Compound, Case, Theory, Remark, "Segregation energy at the most favourable site relative to the corresponding bulk NiSi site, negative if bound [eV]"
Cl substituting for Ni at the (101) twin boundary in MnP-type NiSi, 0.99 solute atoms per nm², DFT (PBEsol), not checked against measurements; a lower structure may exist, -2.53